transition-state theory on r2SCAN+rVV10 gives the reaction O-Fe(iPr-amd)* + H2S → O-Fe(SH)* + HiPr-amd (co-reactant's ligand exchange; following O-H* + Fe(iPr-amd)2 → O-Fe(iPr-amd)* + HiPr-amd; the grafted Fe is bonded to one O and one OH of the surface; iPr-amd = N,N'-diisopropylacetamidinato) on silanol-terminated SiO2(101) in the α-cristobalite structure, α_OH = 4.9 OH/nm² (single silanols only) (lateral cell area of 1.63 nm²) (remark: this method missed its lab check on barriers; the products lie above the transition state) a log10 of the rate constant in s⁻¹ from the adsorbed state at 100 °C of 9.7, a log10 of the rate constant in s⁻¹ from the adsorbed state at 200 °C of 10.3, a log10 of the rate constant in s⁻¹ from the adsorbed state at 300 °C of 10.6 and a log10 of the rate constant in s⁻¹ from the adsorbed state at 400 °C of 10.9.